DFT results

Ca3AsSb [Pmm2], under -1% of biaxial strain in the (001) plane (on the ordered crystal's own axes) by PBE → lattice parameter a 4.745 Å, b lattice parameter 5.235 Å, c-axis lattice parameter 7.285 Å
monoclinic Ga2S3 [Cc], neutral Ga vacancy (site 1 of 2), 30-atom cell by HSE06@PBE → calculated widest gap in the density of states around E_F 1.745 eV, calculated energy of the lowest unoccupied state relative to the highest occupied state 0.545 eV, total magnetic moment per cell 1 μ_B, largest on-site spin moment 0.181 μ_B [expt.: undoped Ga2S3 (Cc): band gap 3.2 eV]